Formula & Case & Method & Remark & Minimum B–O interatomic distance in charge state -2 [Å] & Minimum B–O interatomic distance in charge state -3 [Å] \\
\hline
YAG garnet & boron interstitial (Bᵢ) & hybrid DFT (HSE06) & this charge state isn't settled & 1.48 & 1.54 \\